1. aqueous [Co(SO4)(H2O)5]⁺, octahedral, singlet, ligand bound by 1 sulfuryl O; ligand, in any protonation state: sulfate: B3LYP-D4/C-PCM with no outer waters highest harmonic frequency 3767 cm-1
2. the aqueous equilibrium [Fe(H2O)6]³⁺ + CH2N5⁻ ⇌ [Fe(CH3N5)(OH)(H2O)4]²⁺ + H2O, ligand, in any protonation state: 5-aminotetrazolate: r2SCAN-D4/SMD//B3LYP-D4 with no outer waters (remark: the same calculation in ωB97M-V/SMD missed its lab check; the method's mean absolute error on like measurements is 8.8 log units) log K for binding at 25 °C 20.4
3. the gas-phase addition MoOF4 + HCl → Mo(OH)ClF4: CCSD(T)//ωB97X-D3(BJ) (remark: not checked against measurements) reaction enthalpy ΔH_r (298 K) 83.8 kJ/mol
4. a-InZnO (In:Zn = 1:3), Zn atom (neighbours O at 1.92, 1.93 and 2.03 Å; H at 1.61 Å; nearest metal Zn at 2.64 Å; 1.61 Å from the defect) at an O vacancy holding two H (charge +1; as two H on metals; the missing O was bonded to 2 In and 2 Zn; nearest metals Zn at 1.8 Å, Zn at 2.4 Å, In at 2.5 Å, In at 2.6 Å and Zn at 2.7 Å): DFT (r2SCAN) (remark: a learned potential made the glass; the structure isn't a minimum in HSE06; this form is never the stable one in HSE06) s-channel spin population in the atom's projector augmented-wave sphere 0.005 electrons, p-projected spin density integrated over the atomic PAW sphere 0.012 electrons, d spin density integrated over the atom's PAW sphere 0.011 electrons
5. a-InGaO (In:Ga = 1:5), Ga atom (bonded to 4 O; 3.86 Å from the defect) at interstitial H (charge +1; as a hydroxyl; nearest metals In at 2.4 Å, Ga at 2.5 Å, In at 2.6 Å, Ga at 3.0 Å and Ga at 3.4 Å): DFT (r2SCAN) (remark: such values missed their lab check; a learned potential made the glass) C_Q(⁷¹Ga) -13.7 MHz, η_Q 0.41
6. the gas-phase dissociative ionization e⁻ + Ta(NMe2)3 → Ta(NMe2)2⁺ + NMe2 + 2 e⁻: PBE0-D3(BJ)//ωB97X-D3(BJ) (remark: not checked against measurements; a ground state's spin is unsure) thermochemical threshold E_th(0 K) 9.24 eV
7. a-Si3N4 with an areal density of 4.3 per nm² for NH2 and 4.3 per nm² for NH, reaction N-H* + MoCl5 → N-MoCl4* + HCl at a full inhibitor layer of benzenethiol (bound by PhSH + NH2* → C6H5S* + NH3; 3.4 per nm²), less one molecule per cell,, 1.16 nm² supercell: r2SCAN+rVV10 (remark: not checked against measurements; its edge-sharing tetrahedra may be unusually reactive; one patch of a glass that a learned potential made; the slab has a lower form) net reaction energy with reactants and products at infinite separation -1.09 eV
8. subsurface interstitial C under the Al/Ni-terminated NiAl(110) surface, 1.4 C atoms/nm², most stable site 2.15 to 4.3 Å deep: rev-vdW-DF2 (remark: a whole plane shifted sideways, so it may depend on the slab's size) maximum host-atom displacement 0.64 angstrom, host-lattice strain energy 1.19 eV